| compound | symmetry | system | method | remark | result |
|---|---|---|---|---|---|
| GdTl3 | Pm-3m | (111) surface, 5.5 Å film | GGA-PBE | doubtful | density of states within about 0.2 eV of the Fermi level 1.164 states/eV per atom; spin polarisation near the Fermi level -32.11 % |
| rhombohedral CHfNZr | R3m | (11-20) face, 8.1 Å film | GGA-PBE | doubtful | density of states within about 0.2 eV of the Fermi level 0.279 states/eV per atom |
| orthorhombic O<sub>4</sub>TiV | Cmmm | (100) face, 6.5 Å film | LDA | - | density of states within about 0.2 eV of the Fermi level 0.241 states/eV per atom; spin polarisation near the Fermi level 91.77 %; largest spin moment on one atom 1.054 μB |
| Al<sub>2</sub>Pd | - | (111) surface slab, about 14 Å thick, with Cd for the outermost Al | GGA-PBEsol | doubtful | density of states within about 0.2 eV of the Fermi level 0.455 states/eV per atom |
| B2 IrAl | Pm-3m | (110) surface, 14.8 Å film | GGA-PBEsol | - | density of states within about 0.2 eV of the Fermi level 0.268 states/eV per atom |
| tetragonal Ca<sub>3</sub>Cl<sub>2</sub>Cu<sub>2</sub>O<sub>4</sub> | I4/mmm | (101) face, 3.8 Å film | r²SCAN | - | density of states within about 0.2 eV of the Fermi level 0.289 states/eV per atom |
| tetragonal As<sub>2</sub>BaCr<sub>2</sub> | I4/mmm | (101) face, 3.8 Å film | GGA-PBEsol | not the ground state | density of states within about 0.2 eV of the Fermi level 0.375 states/eV per atom; largest spin moment on one atom 3.241 μB |
| rock salt niobium carbide | - | (001) face, 11.1 Å film | GGA-PBEsol | - | density of states within about 0.2 eV of the Fermi level 0.357 states/eV per atom |